First-principles data

Task: estimate the r²SCAN+D4 result for a sheet of InGaS2 (P63mc) (2 layers) (remark: doubtful).
Answer: ionization potential 6.65 eV